Computed values

PBEsol run on trigonal ordered NbMo0.5W1.5 (#156) (remark: doubtful: it includes the strain energy of another functional's geometry) finished: energy of mixing ΔE_mix (reference states: NbMo2 and NbW2, both in space group P-3m1) = 0.072 meV per atom
SCAN run on Nb2Mo3W (P3m1) (remark: doubtful: it includes the strain energy of another functional's geometry) finished: energy of mixing ΔE_mix (reference states: NbMo2 and NbW2, both in space group P-3m1) = -1.032 meV per atom